Simulation summary

1. GeSi2N4 in R3m, neutral N vacancy (V_N) (site 3 of 4), 28-atom supercell, elemental reference states: PET-OMat-S (machine-learned potential) ΔE_f 3.53 eV
2. Al2Na2K4AsP3 in Cm: PBE relative permittivity ε_r (electronic contribution, averaged over directions) 6.081, isotropically averaged refractive index n(λ → ∞) 2.466
3. Ni2SbTe2 in P63/mmc, (11-20) facet, 3.9 Å thin film: PBEsol work function φ 4.39 eV
4. Ga4Se3S in Pm, substitutional Br on the Se site (Br_Se) (site 3 of 3), sublattice concentration 1/12: PBE+D4 calculated largest E_g near the Fermi energy 1.011 eV, calculated energy gap between occupied and unoccupied states 0.000 eV
5. Hf2SeS3 in P-3m1: r2SCAN+rVV10 calculated VBM–CBM gap 1.04 eV
6. Mn2Sb (dimanganese antimonide) in P4/nmm, (100) facet, 3.9 Å thin film: MACE-MPA-0 (machine-learned potential) (remark: not the ground state) E_surf 1.02 J/m^2
7. SnSi4C5 in I-4m2: HSE06 calculated VBM–CBM gap 1.94 eV
8. TiCs2BrI2Cl3 in Cm: LDA formation energy from the elements -1.84 eV atom⁻¹
9. TaSe2 (tantalum(IV) selenide), neutral Ta vacancy (V_Ta) in a sheet, supercell of 36 atoms: PBE thickness d from the bottommost to the topmost atom 3.305 Å, average outward movement of the atoms coordinating the defect site -0.017 Å, greatest distance moved by any host atom 0.109 Å
10. Si7Ge in P-43m: PBEsol v_t (polycrystal) 4.676 km/s, Debye temperature (elastic) 563.9 K
11. AuMg3 in P63/mmc, (0001) facet, 4.3 Å thin film: PBE work function φ 2.96 eV
12. In2SeS in P63mc, substitutional P on the S site (P_S), sublattice concentration 1/8: rVV10 (remark: doubtful: the moment doesn't fit the electron count, so bands are partly filled on this k-mesh) total spin moment per cell 0.556 μB, maximum spin magnetic moment on a single atom 0.088 μB